First-principles data

PET-MAD-S 1.6 (machine-learned potential) predicts that the (010) ordered W$_{0.5}$Mo$_{0.5}$Ge$_{0.5}$Si$_{1.5}$ surface in Amm2, #38 (4.6 Å slab) has a surface energy per unit area of 2.04 J/m².
DFT (PBE) predicts that Li$_{5}$PCl$_{2}$ in P2/m, #10 has a heat of formation of -1.23 eV/atom.